DFT results

r2SCAN+rVV10 run on a-SiO2 with 4.1 surface OH sites per nm², band of the Si-O stretch of OH bonded to Si (the lower in wavenumber of 2 such; one mode per cell) at the reacting site after the step O-H* + SiMe3(NMe2) → O-SiMe2(NMe2)* + CH4, 1.5 nm² per periodic cell (remark: such values missed their lab check in r2SCAN+rVV10; one small patch, and a learned potential made the glass; noisy force constants; the product may have lower forms) finished: wave number (harmonic) = 940 cm⁻¹